DFT results

copper indium selenide (#166) by DFT-r2SCAN -> a 3.869 Å, c-axis length 18.74 Å, D_calc 6.895 g/cm3, mean NN distance 2.691 Å, shortest In nearest-neighbour distance 2.800 Å, longest In bond length in the first coordination shell 2.800 Å [measured: CuInSe2 (chalcopyrite, I-42d): density 5.77 g/cm³]
Cu2SnS2Se (Cmc21) by DFT-PBEsol -> a 11.56 Å, b lattice parameter 6.685 Å, c-axis length 6.411 Å, D_calc 5.212 g/cm3, mean NN distance 2.324 Å
CrTe2F (#166) by DFT-PBEsol -> a 3.989 Å, c-axis length 21.50 Å, D_calc 5.486 g/cm3, mean NN distance 2.362 Å
TiNb2Ru4Al (#166), +2% (0001) biaxial strain by DFT-r2SCAN -> a 4.455 Å, c-axis length 21.17 Å, D_calc 9.104 g/cm3, mean NN distance 2.635 Å, shortest Al nearest-neighbour distance 2.650 Å, longest Al bond length in the first coordination shell 2.723 Å
UV2 (#227) by DFT-r2SCAN -> a 7.265 Å, D_calc 11.77 g/cm3, mean NN distance 2.716 Å, shortest U nearest-neighbour distance 3.012 Å, longest U bond length in the first coordination shell 3.146 Å
RbCoO6I (#149) by DFT-r2SCAN -> a 4.973 Å, c-axis length 6.442 Å, D_calc 4.421 g/cm3, mean NN distance 1.983 Å
hexagonal tungsten monocarbide (#187) by DFT-r2SCAN -> a 2.912 Å, c-axis length 2.837 Å, D_calc 15.61 g/cm3, mean NN distance 2.200 Å, shortest W nearest-neighbour distance 2.200 Å, longest W bond length in the first coordination shell 2.200 Å [measured: a = 2.91, c = 2.84 Å (hexagonal), density 15.7 g/cm³ (α, hexagonal, 293 K)]
NiRu2Ge2 (#127), at p = 5 GPa by DFT-r2SCAN -> a 6.829 Å, c-axis length 2.902 Å, D_calc 9.966 g/cm3, mean NN distance 2.454 Å, mean bond length between the Ru site and its 13 nearest neighbours 2.729 Å
PdNi5B2 (#71) by DFT-r2SCAN -> a 2.987 Å, b lattice parameter 5.083 Å, c-axis length 10.69 Å, D_calc 8.624 g/cm3, mean NN distance 2.074 Å
CsIBr (Cm) by DFT-PBEsol -> a 20.22 Å, b lattice parameter 6.953 Å, c-axis length 9.392 Å, D_calc 3.789 g/cm3, mean NN distance 3.120 Å, β (conventional cell) 115.6 degrees
In2AlGaSe6 (#160), -0.75% strain applied along the [11-20] axis by r²SCAN+D3(BJ) -> a 3.917 Å, c-axis length 57.47 Å, D_calc 5.247 g/cm3, mean NN distance 2.485 Å, shortest Ga nearest-neighbour distance 2.340 Å, longest Ga bond length in the first coordination shell 2.490 Å
CdPbHg6Se8 (#6) by DFT-r2SCAN -> a 7.250 Å, b lattice parameter 8.837 Å, c-axis length 7.673 Å, D_calc 7.279 g/cm3, mean NN distance 2.691 Å, β (conventional cell) 90.43 degrees
Zr2Sn2S5Se3 (#156), at p = 4 GPa by HSE06+D3 -> a 3.644 Å, c-axis length 22.67 Å, D_calc 5.205 g/cm3, mean NN distance 2.567 Å, shortest Se nearest-neighbour distance 2.639 Å, longest Se bond length in the first coordination shell 2.658 Å
Nb3Ru (Cmcm), +1% biaxial strain in the (001) plane by DFT-r2SCAN -> a 6.518 Å, b lattice parameter 9.174 Å, c-axis length 4.513 Å, D_calc 9.349 g/cm3, mean NN distance 2.779 Å, shortest Nb nearest-neighbour distance 2.775 Å
Rb2CuPo2 (#72) by DFT-r2SCAN -> a 7.618 Å, b lattice parameter 14.89 Å, c-axis length 7.111 Å, D_calc 5.371 g/cm3, mean NN distance 3.087 Å, shortest Po nearest-neighbour distance 2.713 Å
YTi2S4I (P4/mmm), -3% biaxial strain in the (001) plane by DFT-r2SCAN -> a 4.550 Å, c-axis length 9.755 Å, D_calc 3.616 g/cm3, mean NN distance 2.437 Å, shortest I nearest-neighbour distance 2.738 Å, longest I bond length in the first coordination shell 2.738 Å